{"formula": "C14H9NOS", "sg": "P21", "xc": "r2SCAN+rVV10 shifted to the HSE06 gap", "static refractive index n(0)": 1.88, "high-frequency dielectric constant": 3.52, "n(589 nm)": 1.95, "static electronic birefringence": 0.457, "Δn at 589 nm": 0.537, "Abbe number (ν_d)": 14}
{"formula": "MgFe3(P2O7)2", "sg": "P2_1/c", "xc": "r2SCAN+U shifted to the HSE06 gap", "static refractive index n(0)": 1.73, "high-frequency dielectric constant": 2.99, "n(589 nm)": 1.75, "static electronic birefringence": 0.008, "Δn at 589 nm": 0.009, "Abbe number (ν_d)": 57}